DFT results

tetragonal In₂SeI₄ (I4/mmm) was studied in rev-vdW-DF2, where its average volume per atom equals 41.0 Å^3/atom.
Pd8SnGe (C2/m) was studied in r2SCAN, where its average volume per atom equals 16.6 Å^3/atom.
Within BEEF-vdW, monoclinic intermetallic Hf₄PdIn (P2/m) is found to have an average volume per atom of 21.1 Å^3/atom.
cubic intermetallic Pd₂AgZn (Fm3̄m) (at a pressure of 4 GPa) was studied in PET-OMAD-S (machine-learned potential), where its average volume per atom equals 14.3 Å^3/atom.